ordered Sc0.875Al0.125N (R-3m, No. 166); hybrid DFT (HSE06); ΔHf -1.97 eV atom⁻¹
fcc Au; WC; density of electronic states g(E) within roughly 0.4 eV on either side of the Fermi level 0.291 states/eV per atom
CdO (P6_3mc, No. 186), neutral O vacancy (VO) (site 2 of 2), supercell size: 32 atoms, chemical potential limit: O-rich; DFT (r2SCAN); E_form 2.70 eV
Au5Cu3 (P4/mmm, No. 123), (110) surface, 10.0 Å thick film; r²SCAN+SOC (remark: doubtful: it includes the strain energy of another functional's geometry); specific surface energy 1.29 J/m2
HfCo8 (I4/mmm), Ir substituting for Co (next to 10 Co and 2 Hf), 1 in 24; DFT (PBEsol); ΔE_sub -0.16 eV
ordered CdSe0.5Te0.5 (Pmm2, No. 25), neutral Te vacancy (VTe) (site 1 of 3), simulation box of 24 atoms; DFT (r2SCAN); average outward relaxation of the first-neighbor shell around the defect -0.336 Å; maximum change in position of a host atom 1.169 Å
W3Cr2 (P4/mmm), (110) surface, 8.6 Å film; PET-OMat-S (machine-learned potential); specific surface energy 3.14 J/m2
Mg4IrPdIn2 (P-6m2, No. 187), (11-20) surface, 11.5 Å thick film; DFT (PBEsol); specific surface energy 1.10 J/m2
ordered Hf0.25Zr0.75PdGe (Pm, No. 6); DFT (r2SCAN); polycrystalline shear modulus in the Voigt-Reuss-Hill approximation 82.40 GPa; VRH Young's modulus 211.4 GPa; ΔH_mix relative to ZrPdGe (Pnma) and HfPdGe (Pnma) -0.044 meV per atom; νH 0.283; vL (polycrystal) 5.354 km/s; isotropic aggregate VS 2.947 km/s
Ni2In3 (P-3m1, No. 164), Cr-on-In substitution (CrIn) (11-fold site), substituted fraction x = 1/18; DFT (r2SCAN); density of electronic states g(E) within roughly 0.4 eV on either side of the Fermi level 0.385 states/eV per atom; spin polarization around the Fermi energy 8.29 %; total magnetic moment per cell 4.138 μB; largest local magnetic moment (spin contribution) 3.664 μB
Ca9In4N (P-1, No. 2), neutral N self-interstitial (N_i), simulation box of 28 atoms; N12; density of electronic states g(E) within roughly 0.4 eV on either side of the Fermi level 0.626 states/eV per atom
BaPtGe3 (I4mm, No. 107), (100) surface, 4.6 Å thick film; DFT (r2SCAN); calculated bandgap energy 0.00 eV
In4Ga2N3As3 (P3m1, No. 156); hybrid DFT (HSE06); density of electronic states g(E) within roughly 0.4 eV on either side of the Fermi level 0.093 states/eV per atom
Si (Ia-3, No. 206), (110) surface, H-terminated 7.0 Å slab; DFT (LDA); E_vac − E_CBM 3.79 eV
BeTlCl3 (C2/m, No. 12), (110) surface, 20.4 Å thick film; hybrid DFT (HSE06); specific surface energy 0.08 J/m2
Co3Al4 (R-3m, No. 166), (0001) surface, 6.4 Å thick film; DFT (r2SCAN); work function φ 4.41 eV
CoPt2Ni2Si4 (P3m1, No. 156), (11-20) surface, 7.8 Å thick film; PET-OMat-S (machine-learned potential); specific surface energy 1.41 J/m2
O3-NaCoO2 (R-3m, No. 166), (11-20) surface, 8.7 Å thick film; DFT (r2SCAN) (remark: doubtful: the run may have ended in a false, metastable or unconverged electronic or spin state); total magnetic moment per atom 0.67 μB/atom
MgAu2AgAl2 (P-3m1, No. 164), (11-20) surface, 9.0 Å thick film; hybrid DFT (HSE06) (remark: doubtful); density of electronic states g(E) within roughly 0.2 eV on either side of the Fermi level 0.294 states/eV per atom
Mo5CuAl2 (P-4m2), neutral Cu vacancy, 32-atom cell; DFT (PBEsol); density of electronic states g(E) within roughly 0.4 eV on either side of the Fermi level 0.638 states/eV per atom
HfNi7As2 (I4/mmm, No. 139), (100) surface, 7.4 Å thick film; DFT (PBEsol); calculated bandgap energy 0.00 eV
CuBi3O6 (P2/m, No. 10), (110) surface, 12.6 Å thick film; DFT (r2SCAN); E_vac − E_CBM 4.82 eV
Ga7P6As (Cm, No. 8); DFT (LDA); calculated largest spacing between adjacent energy levels near the Fermi level 1.398 eV; calculated HOMO-LUMO gap 1.398 eV
YSc2Pt9 (P4/mmm, No. 123), Mn-on-Sc substitution (MnSc), substituted fraction x = 1/4; r²SCAN+rVV10; density of electronic states g(E) within roughly 0.4 eV on either side of the Fermi level 0.657 states/eV per atom; spin polarization around the Fermi energy 5.00 %; total magnetic moment per cell 4.915 μB; largest local magnetic moment (spin contribution) 4.250 μB